Computed values

| crystal | symmetry | case | theory | remark | result |
|---|---|---|---|---|---|
| HfZrO4 (hafnium zirconium oxide) | Pc, #7 | Pt_Hf center, polar orthorhombic phase, Hf and Zr in alternate (001) planes, charge -1, spin 1/2, about C1 symmetry, nucleus: O with 1 Pt at 2.07 Å, 2 Zr at 2.18 to 2.27 Å and 1 Hf at 2.26 Å, 2.07 Å from the atom with the most spin | r2SCAN on HSE06 geometries | in a test radical the isotropic part was over 25% off the all-electron value | isotropic ¹⁷O hyperfine coupling a -7.94 MHz; axial ¹⁷O hyperfine coupling b (A∥ = a + 2b) -2.28 MHz |
| HfO2 (hafnium oxide) | Pca21, #29 | Ta_Hf-Zr_Hf pair, charge 0, spin 1/2, about C1 symmetry, nucleus: O with 1 Ta at 2.02 Å, 1 Zr at 2.14 Å and 1 Hf at 2.15 Å, 2.02 Å from the atom with the most spin | r2SCAN on HSE06 geometries | the electron may be partly the host's own; in a test radical the isotropic part was over 25% off the all-electron value | isotropic ¹⁷O hyperfine coupling a 1.22 MHz; axial ¹⁷O hyperfine coupling b (A∥ = a + 2b) -2.07 MHz |
| monoclinic ZrO2 | P21/c, #14 | Ge_Zr-Nb_Zr pair, charge 0, spin 1/2, about C1 symmetry, nucleus: O with 1 Ge at 1.84 Å and 2 Zr at 2.12 to 2.16 Å, 1.84 Å from the atom with the most spin | DD-PBE0 on HSE06 geometries | this charge is never the stable one | isotropic ¹⁷O hyperfine coupling a -66.5 MHz; axial ¹⁷O hyperfine coupling b (A∥ = a + 2b) -13.4 MHz; quadrupole coupling eQVzz/h of ¹⁷O -4.61 MHz; net spin on the atom (in its Voronoi cell) 0.082 electrons |
| β-Ga2O3 | - | Au_Ga center, charge +1, spin 1/2, on the Ga site with 6 O at a mean 2.00 Å, about C1 symmetry, nucleus: O with 3 Ga at 1.87 to 2.05 Å and 1 Au at 2.25 Å, 2.25 Å from the atom with the most spin | HSE06 | - | isotropic ¹⁷O hyperfine coupling a -76.0 MHz; axial ¹⁷O hyperfine coupling b (A∥ = a + 2b) -32.3 MHz; quadrupole coupling eQVzz/h of ¹⁷O -1.98 MHz; field-gradient asymmetry η 0.70; net spin on the atom (in its Voronoi cell) 0.190 electrons; net s spin on the atom (in its PAW sphere) 0.010 electrons |
| α-Al2O3 | R-3c | F on O's site next to N on O's site, charge +1, spin 1/2, about C1 symmetry, nucleus: O with 4 Al at 1.85 to 2.03 Å, 2.72 Å from the atom with the most spin | HSE06 | - | isotropic ¹⁷O hyperfine coupling a -13.4 MHz; axial ¹⁷O hyperfine coupling b (A∥ = a + 2b) -6.72 MHz; quadrupole coupling eQVzz/h of ¹⁷O 2.35 MHz; field-gradient asymmetry η 0.59; net spin on the atom (in its Voronoi cell) 0.038 electrons; net s spin on the atom (in its PAW sphere) 0.002 electrons |
| HfSiO4 | I41/amd, #141 | Si_Hf-Ti_Hf pair, charge -1, spin 1/2, about Cs symmetry, nucleus: O with 1 Si at 1.63 Å, 1 Ti at 1.97 Å and 1 Hf at 2.17 Å, 1.97 Å from the atom with the most spin | DD-PBE0 on HSE06 geometries | - | isotropic ¹⁷O hyperfine coupling a 6.08 MHz; axial ¹⁷O hyperfine coupling b (A∥ = a + 2b) -1.93 MHz; quadrupole coupling eQVzz/h of ¹⁷O -2.64 MHz; net spin on the atom (in its Voronoi cell) 0.018 electrons |
| MgO | Fm-3m | N on O's site next to Na on Mg's site, charge -1, spin 1/2, about C4v symmetry, nucleus: O with 5 Mg at 2.00 to 2.09 Å and 1 Na at 2.22 Å, 3.11 Å from the atom with the most spin, mean of 4 alike | PBEsol on HSE06 geometries | - | isotropic ¹⁷O hyperfine coupling a -1.88 MHz; axial ¹⁷O hyperfine coupling b (A∥ = a + 2b) -3.05 MHz; quadrupole coupling eQVzz/h of ¹⁷O 1.17 MHz; net spin on the atom (in its Voronoi cell) 0.018 electrons |